ωB97M-V//r2SCAN+rVV10 predicts that the reaction O-H* + Ru(EtCp)2 → O-Ru(EtCp)* + EtCpH (Ru(EtCp)2 = bis(ethylcyclopentadienyl)ruthenium) at a full inhibitor layer of 3-hexyne (bound by hexyne + H* → C6H11*; 2.5 per nm²), less one molecule per cell, on amorphous HfO2 surface with an OH density of 6.7 nm⁻² (simulation cell cross-section 1.19 nm²) (remark: not checked against measurements; crowded by its periodic images; from a constrained structure, not a true saddle; one patch of a glass that a learned potential made) has an E_a from the adsorbed state of 2.60 eV.